formula; case; theory; remark; result
single C adatom per surface supercell on the Al-terminated (100) face of CsCl-structured NiAl; surface cell area 131 Å²; r²SCAN + Boltzmann transport; this method missed its lab check on pure metals; "diffuseness 1 - p of electron scattering (share of drift momentum lost, 0 if specular) 0.434; added resistivity times thickness per surface of a thick film 4.93 μΩ cm nm; diffuse-scattering cross-section per defect 54.0 Å²; rise in resistivity times thickness over the clean surface's, scaled to one defect per nm² 6.14 μΩ cm nm"
bcc-W(110) + 1 F adatom/cell; surface cell area 114 Å²; PBEsol+SOC + Boltzmann transport; the same calculation in r2SCAN missed its lab check; "diffuseness 1 - p of electron scattering (share of drift momentum lost, 0 if specular) 0.275; added resistivity times thickness per surface of a thick film (averaged over current directions) 4.33 μΩ cm nm; added resistivity times thickness per surface of a thick film (current along [001]) 4.72 μΩ cm nm; added resistivity times thickness per surface of a thick film (current along [1-10]) 3.94 μΩ cm nm; diffuse-scattering cross-section per defect 23.6 Å²; rise in resistivity times thickness over the clean surface's, scaled to one defect per nm² 3.72 μΩ cm nm"